{"compound": "Cu4Cd2SiGeS8", "space_group": "Pm", "method": "r2SCAN meta-GGA", "minimum optical phonon frequency ω_min at the Γ point (imaginary modes negative) [cm-1]": 50.22}
{"compound": "V2B3", "space_group": "#63", "system": "+3% uniaxial strain parallel to [100]", "method": "PET-OMat-S (machine-learned potential)", "minimum optical phonon frequency ω_min at the Γ point (imaginary modes negative) [cm-1]": 179.0}
{"compound": "stannite-type Ag2ZnSnS4", "system": "+0.5% biaxial strain parallel to (001)", "method": "CAM-B3LYP", "minimum optical phonon frequency ω_min at the Γ point (imaginary modes negative) [cm-1]": 55.05}
{"compound": "4H-Ge", "space_group": "P63/mmc", "system": "+2.4% biaxial strain in the (11-20) plane", "method": "GFN1-xTB (tight binding)", "minimum optical phonon frequency ω_min at the Γ point (imaginary modes negative) [cm-1]": 42.52}